DFT results

When the reaction Hf(NEtMe)4 → C12H31HfN4* + H* (by C-H scission; Hf(NEtMe)4 = tetrakis(ethylmethylamido)hafnium) at a full inhibitor layer of (dimethylamino)trimethylsilane (bound by SiMe3(NMe2) → SiC5H14N* + ½ H2; 1.9 per nm²), less one molecule per cell, on bare Ru(0001) surface (1.57 nm² cell) is calculated with r2SCAN+rVV10 (remark: an unconfirmed saddle; the inhibitors move aside, over an unknown barrier), the QTAIM charge of the reacting Ru atom at the transition state is 0.04 e, the QTAIM charge of the reacting C atom at the transition state is 0.25 e and the QTAIM charge of the reacting H atom at the transition state is -0.05 e.

We ran r2SCAN+rVV10 on the reaction RuO4 → RuO3* + O* at a full inhibitor layer of 1,3-dimethylimidazol-2-ylidene (bound by IMe → C5H7N2* + ½ H2; 3.4 per nm²), less one molecule per cell, on bare Cu(111) surface (1.48 nm² cell) (remark: the inhibitors move aside, over an unknown barrier) and found that its QTAIM charge of the reacting Ru atom at the transition state is 1.47 e and its QTAIM charge of the reacting O atom at the transition state is -1.06 e.

When the reaction Hacac → acac* + H* (by O-H scission; Hacac = acetylacetone (enol)) on OH-terminated disordered RuO2 layer on Ru(0001) at 3.8 OH/nm², modelling native ruthenium oxide (1.57 nm² cell) is calculated with r2SCAN+rVV10 (remark: one patch of a glass that a learned potential made), the QTAIM charge of the reacting Ru atom at the transition state is 1.34 e and the QTAIM charge of the reacting H atom at the transition state is 0.65 e.

We ran r2SCAN+rVV10 on the reaction Ru(CO)3(dmbd·H)* + H2 → RuH(CO)3* + dmbd·H2 on methylated amorphous SiO2 (a model of SiOCH), with 2.8 Si-CH3 and 1.4 OH per nm², carrying the product of O-H* + Ru(dmbd)(CO)3 → O-Ru(CO)3(dmbd·H)* (1.45 nm² cell) (remark: one patch of a glass that a learned potential made; the slab may have a lower form) and found that its QTAIM charge of the reacting Ru atom at the transition state is 1.09 e and its QTAIM charge of the reacting C atom at the transition state is -0.21 e.